Simulation summary

Q: What does hybrid DFT (HSE06) give for NiPd₅Fe₂ (space group I4/mmm)?
A: The net spin moment is 1.2 μB per atom.

Task: estimate the HSE12 result for the SrMoO₄(100) surface (space group Cmcm) (7.6 Å thin film).
Answer: ionization energy 8.9 eV

Q: What does DFT (LDA) give for substitutional I on the Te site (I_Te) in ordered BeSe₀.₅Te₀.₅ (space group I-42d) (on 1 of 16 sublattice sites)?
A: The calculated largest eigenvalue gap in the neighborhood of the Fermi level is 1.948 eV and the calculated energy separation between the highest filled and lowest empty states is 0.000 eV.

Task: estimate the DFT (r2SCAN) result for substitutional Ni on the Ir site (Ni_Ir) in D019 WIr₃ (on 1 of 18 sublattice sites).
Answer: lattice parameter along the a axis 5.492 Å, unit-cell parameter c 4.387 Å, mean dopant-site bond length (CN = 12) 2.709 Å and lattice volume change on a per-atom basis -0.839 %

Task: estimate the DFT (PBEsol) result for a neutral C vacancy (next to 3 Mo and 3 Nb) in TaNbMo2C3 (space group R3m) (28-atom cell, from the pure elements).
Answer: defect formation energy -0.2 eV

Q: What does HSEsol give for substitutional B on the O site (B_O) in CaRh₃O₄ (space group Pm-3n) (on 1 of 16 sublattice sites)?
A: The density of states within about 0.4 eV of the Fermi energy is 0.405 states/eV per atom.

Q: What does DFT (r2SCAN) give for the Rb₂SiH₅F(100) surface (space group I4mm) (11.4 Å thin film)?
A: The electron affinity (EA) is 1.3 eV.

Task: estimate the TM result for V₅Ni (space group C2/m).
Answer: density of states within about 0.4 eV of the Fermi energy 1.212 states/eV per atom